First-principles data

Crystal, Symmetry, System, Method, Remark, Result
NiPS, "Pca21, orthorhombic", -, BLYP, -, DOS near EF (about ±0.4 eV) 0.572 states/eV per atom
FeRhS4, "P21/c, monoclinic", -, PBEsol, -, DOS near EF (about ±0.4 eV) 0.617 states/eV per atom; isotropic shear modulus μ (Hill approximation) 109.1 GPa; Hill Young's modulus EH 269.8 GPa; Poisson's ratio νH in the Hill approximation 0.236; polycrystalline longitudinal sound velocity 7.391 km/s; polycrystalline transverse sound velocity 4.343 km/s
Mg3La4Ge, P4/mmm, "Pb substituting for Mg (14-fold site), 1 in 12", PBEsol, -, DOS near EF (about ±0.4 eV) 0.946 states/eV per atom
Ir2Rh2Zn2AlIn, "P-42m, tetragonal", -, PBEsol, doubtful, DOS near EF (about ±0.4 eV) 0.340 states/eV per atom
ScIr3B2, "P6/mmm, hexagonal", "Mg_Sc center, Mg doping level: 25%", r2SCAN-L, "doubtful: the cells may differ in a second way, such as a distortion that only some of them made, so their differences needn't come from the stated change", DOS near EF (about ±0.4 eV) 0.310 states/eV per atom
Ti2MnIr2CuGa2, "P-4m2, tetragonal", "Ir_Cu^0 center, 32-atom simulation cell", r2SCAN, -, DOS near EF (about ±0.4 eV) 0.338 states/eV per atom
La3Zn8GaIn3, "P-1, triclinic", middle dopant pair, HSE12, -, DOS near EF (about ±0.4 eV) 0.311 states/eV per atom
Ag2SnSb, "P21/m, monoclinic", "H_i^0 center, 32-atom simulation cell", rev-vdW-DF2, -, DOS near EF (about ±0.4 eV) 0.365 states/eV per atom